Computed values

calcium zinc oxide (Ca₃Zn₂O₅) in Pmn2₁ by DFT (r2SCAN) → cell volume per atom 13.1 Å³/atom
ZnNiSb₂S₅ in P2/c by r2SCAN+rVV10 → D_calc 4.27 g/cm3, decomposition energy (negative if stable) 147 meV/atom, atomization energy per atom 3.42 eV per atom
bismuth magnesium telluride (Bi₂Mg₁₀Te₇) in P2₁, (101)-oriented surface by r2SCAN+rVV10 (remark: perhaps lowered by a distortion) → surface energy γ 0.42 J/m2
intermetallic FePd₇Be₈ in I4₁32 by DFT (r2SCAN) → cell volume per atom 10.9 Å³/atom
niobium vanadium sulfide (Nb₂VS₄) in Pbcn by hybrid DFT (HSE06) → computed band gap 0.43 eV
Fe5B12N12S5 in C2/m by DFT (r2SCAN) → magnetization M 0.00 μ_B/atom
lanthanum aluminum telluride (LaAl₃Te₆) in C2/m by r2SCAN+rVV10 → E_f -0.78 eV per atom
bismuth ruthenium oxide (Bi₂RuO₆) in Cm by r2SCAN+rVV10 → maximum local magnetic moment 0.70 Bohr magnetons, saturation magnetisation μ_0M_s 0.00 T, lowest energy among non-FM spin configurations, referenced to FM -105.2 meV per magnetic atom
intermetallic HfZn₃ in Pm3̄m by DFT (r2SCAN) → B0 113 GPa
sodium gallium telluride (Na₂Ga₂Te₃) in C2/m by DFT (r2SCAN) → D_calc 4.49 g/cm3, decomposition energy (negative if stable) -32 meV/atom, atomization energy per atom 2.86 eV per atom
magnesium manganese bismuth telluride (Mg₁₀MnBi₆Te₂) in P3m1 by r2SCAN+rVV10 → cell volume per atom 28.5 Å³/atom
Na₃CdOF₃ in P4/mmm, (111)-oriented surface by DFT (r2SCAN) → surface energy γ 0.61 J/m2
lanthanum gadolinium ruthenium iodide (La₃GdRuI₅) in P1 by DFT (r2SCAN) (remark: the magnetic order is undecided) → maximum local magnetic moment 7.27 Bohr magnetons, saturation magnetisation μ_0M_s 0.12 T, lowest energy among non-FM spin configurations, referenced to FM -12 meV per magnetic atom
cadmium zinc telluride (CdZn₂Te₃) in Cmc2₁ by hybrid DFT (HSE06) → computed direct band gap 1.93 eV, D_calc 5.59 g/cm3, decomposition energy (negative if stable) 8 meV/atom
Hf6Zr2C in P-3m1 by DFT (r2SCAN) → D_calc 11.30 g/cm3, decomposition energy (negative if stable) 29 meV/atom, atomization energy per atom 6.59 eV per atom, DOS at the Fermi level 0.61 per eV per atom
rock-salt ScN by DFT (r2SCAN) → D_calc 4.30 g/cm3, atomization energy per atom 6.58 eV per atom; vs experiment: density 4.34 g/cm³ (NaCl type, 298 K), cohesive energy 6.7 eV per atom (rock-salt)
zirconium silicide (Zr₆Si) in I4/mmm by DFT (r2SCAN) → D_calc 5.94 g/cm3, decomposition energy (negative if stable) 225 meV/atom, atomization energy per atom 5.67 eV per atom, DOS at the Fermi level 0.79 per eV per atom
yttrium tin boride (Y₃SnB) in Pm3̄m by r2SCAN+rVV10 → magnetization M 0.00 μ_B/atom
Te₂S in P3₁ by r2SCAN+rVV10 → D_calc 5.03 g/cm3, decomposition energy (negative if stable) 57 meV/atom, atomization energy per atom 2.64 eV per atom, DOS at the Fermi level 0.01 per eV per atom
Cu₃H₂Si₄CO₁₄ in P1̄ by r2SCAN+U+rVV10 (remark: the magnetic order is undecided) → maximum local magnetic moment 0.76 Bohr magnetons, saturation magnetisation μ_0M_s 0.04 T, lowest energy among non-FM spin configurations, referenced to FM -4 meV per magnetic atom
SrLa₃SbSe₄ in Cm by DFT (r2SCAN) → E_f -2.11 eV per atom
cobalt molybdenum nitride (Co₃MoN₄) in P4̄3m by DFT (r2SCAN) → shear modulus μ 52 GPa, elastic modulus 139 GPa
MnCoAsF in R3̄m by r2SCAN+rVV10 → E_f -0.98 eV per atom
copper magnesium vanadium oxide (CuMg₄V₂O₁₀) in C2 by hybrid DFT (HSE06) → E_f -2.38 eV per atom